DFT results

paralaurionite (lead hydroxychloride) / r²SCAN + SOC / valence spin splitting 0.00 meV / valence spin splitting coefficient α 0.00 eV Å / conduction spin splitting 0.00 meV / conduction spin splitting coefficient α 0.00 eV Å
wurtzite-stannite copper zinc silicon selenide / r²SCAN + SOC / valence spin splitting 0.00 meV / valence spin splitting coefficient α 0.06 eV Å / conduction spin splitting 0.00 meV / conduction spin splitting coefficient α 0.07 eV Å